Calculated properties

Compound; Space group; Case; Method; Remark; Result
non-crystalline HfO₂ with 6.7 surface OH groups per square nanometer; -; reaction InMe3 → InMe2* + Me* (InMe3 = trimethylindium), 1.19 nm² supercell, gas pressure 10 Pa; transition-state theory on ωB97M-V//r²SCAN+rVV10; "r2SCAN+rVV10 missed its lab check on sticking probabilities; one patch of a glass that a learned potential made; the product can fall back, so it assumes a further step that takes 1 s; the saddle may be that of another motion; with estimated vibrations"; "log10(net TOF / s⁻¹) at 150 °C, without competing reactions -3.0; log10(net TOF / s⁻¹) at 250 °C, without competing reactions -5.1; log10(net TOF / s⁻¹) at 350 °C, without competing reactions -6.7; log10(net TOF / s⁻¹) at 450 °C, without competing reactions -7.8"
gas-phase reaction Si5H12 + NH3 → Si(SiH3)3(NH2) + SiH4; -; -; ωB97M(2)//PBE0-D3(BJ); not checked against measurements; ΔH_rxn at 298 K -15.1 kJ mol⁻¹
alpha-quartz SiO2; P3221; Ag on Si's site, charge -2, spin 1/2, about C2 symmetry, nucleus: Si with 4 O at 1.59 to 1.62 Å, 6.23 Å from the atom with the most spin, mean of 2 alike; DFT-HSE06; -; atomic spin population (Voronoi partitioning) 0.000 electrons
m-ZrO₂ (P21/c) with 12.5 cat.% Ge clustered on adjacent cation sites; -; Zr₂₈Ge₄O₆₄ supercell, cell shape and volume relaxed to zero stress; DFT-HSE06; not checked against measurements; calculated band gap (counting any defect levels) 5.2 eV
the reaction BBB* → B2* + B* on Si-terminated PtSi(011) (axes b < a < c); -; -; rev-vdW-DF2; "this method missed its lab check; the surface itself rearranges"; energy barrier for the surface reaction from the adsorbed initial state 1.15 eV
OH-terminated 4H-SiC(0001) (one OH per surface Si atom); -; "N atom (in C8H26N4Zr; bonded to 2 C and Zr; one of 2 alike) of reacted Zr(NMe2)4 (turned into C8H26N4Zr (with H2 from the slab, on O)), coverage = 1.02/nm2"; PBEsol ΔSCF on r²SCAN+rVV10 geometries; "its lab check passed, but had no case like this; an idealized termination; other products may be lower"; binding energy Eb of the nitrogen 1s level with respect to the vacuum level of the surface without adsorbates (calibrated to one measured line) 402.58 eV
SiCl2N(CH3)2 adsorbed on Si-terminated tetragonal WSi2(112); -; -; rev-vdW-DF2; this method missed its lab check; formation energy w.r.t. CH₄(g), NH₃(g), SiH₄(g), HCl(g) and H₂(g) -2.03 eV
CH₃CHCH₂ on Ru(0001); -; -; RPBE//rev-vdW-DF2; the same calculation in rev-vdW-DF2 missed its lab check; "Ead (negative = bound) -0.36 eV; ΔE_form (ref. CH₄(g) and H₂(g)) 2.68 eV"
isolated system of one neutral aluminum atom and one neutral lead atom; -; lowest state found, V(r)/(Z_1Z_2e²/4πε_0r); scalar-relativistic r²SCAN; not checked against measurements; "screening function φ(0.25 Å) 0.163; screening function φ(0.3 Å) 0.126; screening function φ(0.35 Å) 0.0991; screening function φ(0.4 Å) 0.0792; screening function φ(0.45 Å) 0.0637; screening function φ(0.5 Å) 0.0516"
Pbcn ZrO₂ (100) slab in vacuum (6 cation layers); -; indices defined for lattice constants 5.0, 5.6, 5.2 Å, nothing adsorbed; PBEsol on r²SCAN+rVV10 geometries; not checked against measurements; parent bulk phase energy with the monoclinic (P21/c) bulk set to zero 159.5 meV per cation
gas-phase dissociative ionization e⁻ + GaH2Me → GaHMe + H⁺ + 2 e⁻; -; -; r²SCAN-D4//ωB97X-D3(BJ); not checked against measurements; thermochemical threshold at 0 K 16.92 eV
Ca-substituted polar orthorhombic HfO₂ with Ca on 3.12% of cation sites, having compensating vacancies on 1.56% and uncompensated vacancies on 1.56% of its O sites; -; fully relaxed Hf₃₁CaO₆₂ supercell, one special quasi-random structure; DFT (LDA); not checked against measurements; "cell length a 5.182 Å; b-axis lattice constant 4.976 Å; lattice constant c 5.010 Å"
Cd-doped wurtzite ZnO with Cd on 16.7% of cation sites; -; zero stress, one Zn₄₀Cd₈O₄₈ special quasirandom structure (SQS), single-domain; DFT-HSE06; not checked against measurements; "e33 1.21 C m⁻²; e31 -0.57 C m⁻²; e15 -0.44 C m⁻²; piezoelectric modulus e31,f of a laterally clamped film -1.20 C m⁻²"
strontium rhodium boride Sr₃Rh₈B₆; #69; r2SCAN-optimized geometry with lattice parameters a < b < c; DFT-PBEsol; -; average carrier speed at the Fermi level 4.58 ×10⁵ m/s
gaseous AlMe3(NMe3); -; name: trimethyl(trimethylamine)aluminium; ωB97M-V//ωB97X-D3(BJ); -; "carbon 2p content of the orbital vacated by vertical electron removal 77 %; aluminum 3p content of the orbital vacated by vertical electron removal 9 %; hydrogen 1s content of the orbital vacated by vertical electron removal 6 %; carbon 2s content of the orbital vacated by vertical electron removal 6 %; rms radius of the orbital vacated by ionization without geometry relaxation 1.9 Å"
the gas-phase reaction Mo(CH2CHCHCH2)3 → Mo(CH2CHCHCH2)2 + CH2CHCHCH2; -; -; a collision-limit estimate on ωB97M-V//PBE0-D3(BJ) with Lindemann falloff; "not checked against measurements; unsure, as CCSD(T) disagrees; a ground state's spin is unsure; the products need a change of spin"; common logarithm of an upper bound to k in s⁻¹ at 300 °C, N₂ bath gas at 100 Pa 6.0
clean tungsten (110) surface; -; ordered monolayer of the thiol C11H24OS (R-SH → RS* + ½ H2, R = 11-hydroxyundecyl), coverage 4.04 molecules nm⁻², 2 per surface cell; rev-vdW-DF2; this kind of calculation missed its lab check; z_max(molecules) − z_max(uncoated surface), excluding H atoms 12.5 Å
non-crystalline In-Ga oxide of metal composition In:Ga = 3:1; -; "In atom (with a share of the trapped electrons; neighbours O at 2.08, 2.12, 2.27 and 2.29 Å; nearest metal In at 3.04 Å; 1.71 Å from the defect) at an O vacancy (charge 0; the missing O was bonded to 3 In; nearest metals In at 1.7 Å, In at 2.0 Å, In at 2.1 Å, In at 3.7 Å and In at 3.7 Å)"; DFT-r2SCAN; "not checked against measurements; a learned potential made the glass; the structure isn't a minimum in HSE06; it may ionize in a larger cell; with the core hole its sign may differ"; "ΔEB(In 1s, initial state) with respect to the pristine-film In average 0.32 eV; change in the atom's initial-state In 1s binding energy on introducing the defect 0.64 eV"
near-interface Si dangling-bond defect backed by one Si and two O in SiO₂ on Si(111); -; 1.4 Å into the amorphous SiO2 from interface 1, total charge 0, reaction: Si• + NH3 → Si-NH2 + H; RPBE; "one path at one site in one model; the released atom ends up bonded, not free; an end point may not be fully relaxed; the path dips below its end; not checked against measurements"; EFS − E(DB⁰) − E(NH₃, gas) -0.03 eV
silicon-alloyed rutile TiO₂ containing 1 Si in place of Ti per 8 formula units; -; (110) epi layer, fully strained to MoO₂, sp. gr. Cm, ideal rutile cell setting, a ≤ b; PBEsol on r²SCAN+rVV10 geometries; "this method missed its lab check; for one orientation of the dopants"; "aa component of the electronic dielectric tensor 5.99; optical dielectric constant along the b axis 5.99; high-frequency relative permittivity parallel to the c axis 7.65"
gas-phase reaction Si(NHMe)(OMe)3 → SiH(OMe)3 + HN=CH2; -; -; ωB97M-V//PBE0-D3(BJ); not checked against measurements; "enthalpy of activation at 298 K (one step) 327.8 kJ mol⁻¹; Gibbs free energy of activation at 298 K and 1 bar (one step) 338 kJ mol⁻¹; Gibbs free energy of activation at 500 K and 1 bar (one step) 342 kJ mol⁻¹; Gibbs free energy of activation at 700 K and 1 bar (one step) 346 kJ mol⁻¹"
gaseous GaH(NMe3); -; name: hydrido(trimethylamine)gallium; binary-encounter-Bethe (BEB) theory on Hartree-Fock orbitals with an ωB97M-V threshold; not checked against measurements; "k_ion (Maxwellian electrons, kBT = 2 eV) 1.3e-15 m³/s; k_ion (Maxwellian electrons, kBT = 3 eV) 6.2e-15 m³/s; k_ion (Maxwellian electrons, kBT = 5 eV) 2.7e-14 m³/s; k_ion (Maxwellian electrons, kBT = 10 eV) 1.1e-13 m³/s"
wurtzite-type GaN with magnesium substituted on 16.7% and niobium on 8.33% of the cation sites; -; zero stress, one Ga₃₆Mg₈Nb₄N₄₈ special quasirandom structure (SQS), single-domain; DFT-HSE06; not checked against measurements; "e33 1.02 C m⁻²; e31 -0.37 C m⁻²; e15 -0.24 C m⁻²; piezoelectric modulus e31,f of a laterally clamped film -0.70 C m⁻²"
isolated system of one neutral copper atom and one neutral tantalum atom; -; classical trajectories on the repulsive branch of the lowest potential curve found, at the stated c.m. energy; scalar-relativistic PBE0; not checked against measurements; "momentum-transport cross section for collisions at 100 eV 4.12 Å²; momentum-transport cross section for collisions at 300 eV 2.69 Å²; momentum-transport cross section for collisions at 1000 eV 1.57 Å²; momentum-transport cross section for collisions at 3000 eV 0.888 Å²"
cubic SrTiO3; Pm-3m; interstitial B, in the growth that favours it most, with chemical potentials relative to the elements of -0.58 eV for B; r²SCAN with HSE06 band edges; "a lower state may be missing; not checked against measurements"; "E_form at the VBM (q = +3) -7.41 eV; E_form (EF at midgap) -2.42 eV"
Si-I; -; Ta on a lattice site, charge 0, spin 1/2, about D2d symmetry, nucleus: Ta with 4 Si at 2.51 Å, part of the defect and with the most spin; DD-PBE0 on HSE06 geometries; "transition-metal guests' couplings missed their lab check; much of the isotropic part may be the PAW potential's error; the PAW potential made test molecules' isotropic parts too large; the orbital term is left out, and may be large; the isotropic part lacks core polarization"; isotropic hyperfine interaction parameter for tantalum-181 -121 MHz
diamond (C); -; Pt on a lattice site, 1×10²⁰ cm⁻³ of defects in the +2 charge state, neglecting phonon-carrier scattering; PBEsol (partly with r²SCAN force constants) + T-matrix and Boltzmann transport; "the same calculation in r2SCAN missed its lab check on dopants that give free carriers; from a small supercell, whose images affect the defect strongly"; "loss of lattice thermal conductivity (LTC) at 300 K 79 %; 300 K thermal resistivity rise due to defects 1.7 m K/kW"
non-crystalline In-Zn oxide of metal composition In:Zn = 1:3; -; "O atom (bonded to 4 Zn; 3.68 Å from the defect) at interstitial H (charge -1; as a hydroxyl; nearest metals Zn at 2.4 Å, Zn at 2.5 Å, Zn at 2.6 Å, Zn at 2.6 Å and Zn at 2.7 Å)"; HSE06 on r²SCAN geometries; "such values missed their lab check; a learned potential made the glass; it may ionize in a larger cell; metals trap two of the electrons, and in HSE06 such forms are almost never as stable as charge +1"; nuclear quadrupole coupling constant C_Q of ¹⁷O 3.56 MHz
gaseous MoEtCl3⁻; -; quartet, anion of: trichloro(ethyl)molybdenum; ωB97X-D3(BJ); -; "Mo partial atomic charge (Hirshfeld) 0.44 e; q_Hirshfeld(Et) -0.28 e; minimum Hirshfeld atomic charge q(Cl) -0.41 e; highest Hirshfeld charge on any Cl atom -0.35 e; Hirshfeld spin population on the Mo atom 2.55; Hirshfeld spin population of the C2H5 ligand 0.07"
O-terminated TiN(111) (1 ML of O on the sites of the next N layer, with H on one third of the O atoms); -; "C atom (in CH3O3S, which has no bond to the surface; bonded to 3 H and S) of reacted MeSO3H (split into CH3O3S (with no bond to the surface) and H (on O)), coverage = 1.08/nm2"; r²SCAN ΔSCF on r²SCAN+rVV10 geometries; "not checked against measurements; an idealized termination; other products may be lower; the hole is probably overscreened in this small cell; a charge-transfer final state, so the main line may lie higher"; "core-level C 1s binding-energy shift (relative to C bonded to 3 H and S in gaseous MeSO3H, after adding the adsorbate-free surface's work function) -2.06 eV; final-state (screening) part of the C 1s shift (relative to C bonded to 3 H and S in gaseous MeSO3H, after adding the adsorbate-free surface's work function) -0.82 eV"
single Cu impurity atom in glassy SiOₓ with x = 1.75; -; q = -1, midgap Fermi level, mean over the most stable site in each supercell; DD-PBE0 on r²SCAN geometries; "not checked against measurements; the glass is a bond-switching model"; solution energy relative to a free Cu atom 1.29 eV
gaseous NClBr; -; name: bromochloronitrogen; ωB97X-D3(BJ); -; "N partial atomic charge (Hirshfeld) -0.11 e; Cl partial atomic charge (Hirshfeld) 0.05 e; Br partial atomic charge (Hirshfeld) 0.06 e; Hirshfeld spin population on the N atom 0.70; Hirshfeld spin population on the Cl atom 0.17; Hirshfeld spin population on the Br atom 0.13"